DFT results

1. Ga replacing Al near the interface of an amorphous Al2O3 layer on amorphous InGaZnO4, 5.1 Å from interface 1 in a-Al2O3, coordinated by 5 O: HSE06 (remark: one site in one model; shallow levels aren't counted) q for E_VBM ≤ E_F ≤ E_CBM in a-InGaZnO4 0.00 e
2. tungsten on gallium's site with extra hydrogen near the interface of amorphous SiO2 on amorphous InGaZnO4, model 2, in the amorphous InGaZnO4, 2.5 Å away from interface 1: r²SCAN (remark: one site in one model; shallow levels aren't counted; the passivant doesn't stay bonded at the defect; includes a wider rearrangement of the stack; its depth differs with its charge) q for E_VBM ≤ E_F ≤ E_CBM in a-InGaZnO4 4 e